Simulation summary

ordered Mg0.5Hg0.25Cd0.0625Zn0.1875S in I-4m2, no. 119
functional: r2SCANh
magnetic moment per atom: 0.00 μB per atom

AgLa3S7Sn in P63, no. 173
functional: r2SCAN+rVV10
V/N: 23.6 Å³/atom

Ge3Pb in P-4m2, no. 115
functional: r2SCAN+rVV10
magnetic moment per atom: 0.00 μB per atom

Mg2ZnAs2 in P3m1
functional: r2SCAN+rVV10
calculated min. direct gap: 1.22 eV